With DFT-LDA, we obtain for a neutral missing tellurium atom (next to 2 Cd and 2 Zn) in Cd1 S1 Te2 Zn2 in Cm (pure-element reservoirs, 36-atom supercell) (remark: doubtful: it includes the strain energy of another functional's geometry) an E_form of 2.62 eV.
With r2SCAN+D3(BJ)-ATM, we obtain for a neutral Te vacancy in vulcanite CuTe in Pmmn (32-atom cell, Te-rich) (remark: doubtful: it includes the strain energy of another functional's geometry) an E_form of 1.33 eV.
Calculations on a neutral S vacancy (site 2 of 3) in Ga4SeS3 in P3m1 (32-atom cell, from the pure elements) with PBE+D3(BJ) yield an E_form of 3.19 eV.
With GGA-PBE, we obtain for a neutral N interstitial in C54 TiSi2 in Fddd (under -3% of biaxial strain in the (010) plane, 36-atom cell, Si-rich) an E_form of 1.64 eV.
With LAK, we obtain for a neutral interstitial boron atom in C49 zirconium disilicide (Si-rich case, periodic cell with 30 atoms) (remark: doubtful: it includes the strain energy of another functional's geometry) an E_form of 2.68 eV.
Calculations on a neutral interstitial lithium atom in ordered Ga0.25Al0.75N in P-42m (-3% biaxial (001) strain, 32-atom supercell, elemental reference states) with PBE+D3(BJ) (remark: doubtful: it includes the strain energy of another functional's geometry) yield an E_form of 2.38 eV.
With MACE-MPA-0 (machine-learned potential), we obtain for a neutral interstitial oxygen atom in C1 N1 Nb1 Ta1 in P3m1 (pure-element reservoirs, 36-atom supercell) an E_form of 0.38 eV.
With optB86b-vdW, we obtain for a neutral N interstitial in TiNbC in P3m1 (27-atom cell, from the pure elements) (remark: doubtful: it includes the strain energy of another functional's geometry) an E_form of -3.75 eV.